Simulation summary

PET-MAD-S 1.6 (machine-learned potential) predicts that Ge6Si3C [R3m, rhombohedral] (+2.4% biaxial strain in the (0001) plane) has an elastic strain energy of 12.65 meV per atom and a mean in-plane stress (negative in compression) of 4.049 GPa.

DFT (r2SCAN) gives Na2CO3 [P6_3/mmc, hexagonal] (-1.5% biaxial strain in the (0001) plane, other dimensions held) an elastic strain energy of 3.003 meV per atom and a mean in-plane stress (negative in compression) of -2.779 GPa.

MS2 gives YScInN3 [Imm2] (+1.5% uniaxial strain along [001], other dimensions held) an elastic strain energy of 2.623 meV per atom and a uniaxial stress (+ tensile, − compressive) of 5.036 GPa.

rev-vdW-DF2 gives In2Te3 [Cmc2_1, orthorhombic] (+1% biaxial strain in the (001) plane, other dimensions held) an elastic strain energy of 1.230 meV per atom and a mean in-plane stress (negative in compression) of 0.570 GPa.

r2SCAN+D3(BJ) predicts that Cs2PoI6 [Fm-3m, cubic] (+1.5% biaxial strain in the (110) plane) has an elastic strain energy of 1.548 meV per atom and a mean in-plane stress (negative in compression) of 0.347 GPa.

DFT (r2SCAN) predicts that VMnInF6 [P312, trigonal] (-3.6% uniaxial strain along [11-20]) (remark: doubtful: the cells may be in different spin or electronic states, so their differences needn't come from the stated change) has an elastic strain energy of -22.97 meV per atom.

PET-OMAD-S+D3(BJ) (machine-learned potential) predicts that C16H24Cl2N2O4 [P-1, triclinic] (-2% biaxial strain in the (001) plane) has an elastic strain energy of 0.365 meV per atom and a mean in-plane stress (negative in compression) of -0.376 GPa.

GFN1-xTB (tight binding) predicts that ordered In0.4Ga0.6As [Imm2, orthorhombic] (+1% biaxial strain in the (001) plane) has an elastic strain energy of 1.136 meV per atom and a mean in-plane stress (negative in compression) of 0.734 GPa.

GFN1-xTB (tight binding) gives In2B2Al3As7 [R3m, rhombohedral] (-3% biaxial strain in the (0001) plane) an elastic strain energy of 14.65 meV per atom and a mean in-plane stress (negative in compression) of -3.889 GPa.

rVV10 gives C4H8N10O8 [P-1, triclinic] (+3% biaxial strain in the (001) plane, other dimensions held) an elastic strain energy of 2.513 meV per atom and a mean in-plane stress (negative in compression) of 1.249 GPa.

DFT-PBEsol gives LiCdInSe3 [Cm] (+3% biaxial strain in the (010) plane, other dimensions held) an elastic strain energy of 11.38 meV per atom and a mean in-plane stress (negative in compression) of 2.149 GPa.

hybrid DFT (HSE06) predicts that Na2CN2 [C2/m, monoclinic] (-1% biaxial strain in the (001) plane) has an elastic strain energy of 0.874 meV per atom and a mean in-plane stress (negative in compression) of -0.963 GPa.

PET-OMAD-S (machine-learned potential) gives α-cristobalite GeO2 (+2% uniaxial strain along [100], other dimensions held) an elastic strain energy of 0.759 meV per atom and a uniaxial stress (+ tensile, − compressive) of 0.840 GPa.

DFT (LDA) gives CrSi2 [Fddd, orthorhombic] (+1.12% shear strain between [010] and [100]) an elastic strain energy of 0.788 meV per atom and a τ of 1.975 GPa.

PET-MAD-S 1.6 (machine-learned potential) gives ordered TaW0.8Mo0.2 [P4/mmm, tetragonal] (+3% uniaxial strain along [110], other dimensions held) an elastic strain energy of 11.66 meV per atom and a uniaxial stress (+ tensile, − compressive) of 7.333 GPa.

DFT (r2SCAN) predicts that CoV3 [Pm-3n, cubic] (+2% uniaxial strain along [110]) has an elastic strain energy of 4.196 meV per atom and a uniaxial stress (+ tensile, − compressive) of 5.447 GPa.

PET-OMAD-S (machine-learned potential) predicts that WIrO4 [Cmmm] (+1% biaxial strain in the (100) plane) has an elastic strain energy of 3.812 meV per atom and a mean in-plane stress (negative in compression) of 5.376 GPa.

PET-MAD-S 1.6 (machine-learned potential) gives Y6N5F [C2/m, monoclinic] (-2% biaxial strain in the (001) plane) an elastic strain energy of 11.50 meV per atom and a mean in-plane stress (negative in compression) of -6.508 GPa.

DFT-PBEsol predicts that ordered Mg0.25Cd0.75S0.5Se0.5 [R3m, rhombohedral] (+1% biaxial strain in the (0001) plane) has an elastic strain energy of 1.354 meV per atom and a mean in-plane stress (negative in compression) of 1.209 GPa.

PET-MAD-S 1.6 (machine-learned potential) gives In6P4AsSb [P3m1, trigonal] (-3% biaxial strain in the (0001) plane) an elastic strain energy of 19.43 meV per atom and a mean in-plane stress (negative in compression) of -3.913 GPa.

SevenNet-l3i5 (machine-learned potential) predicts that CoNi2Ga [P4/mmm] (-1% biaxial strain in the (001) plane) has an elastic strain energy of 1.354 meV per atom and a mean in-plane stress (negative in compression) of -1.949 GPa.

DFT (r2SCAN) predicts that TlLaSeTe [P-6m2, hexagonal] (-1.6% biaxial strain in the (0001) plane) has an elastic strain energy of 3.574 meV per atom and a mean in-plane stress (negative in compression) of -1.002 GPa.

optPBE-vdW gives SnAg2SrS3Se [P1, triclinic] (-1.5% uniaxial strain along [010]) an elastic strain energy of 0.581 meV per atom and a uniaxial stress (+ tensile, − compressive) of -0.444 GPa.

PET-MAD-S 1.6 (machine-learned potential) predicts that Sn8GePb7 [P-4, tetragonal] (-0.8% biaxial strain in the (110) plane) has an elastic strain energy of 1.016 meV per atom and a mean in-plane stress (negative in compression) of -0.547 GPa.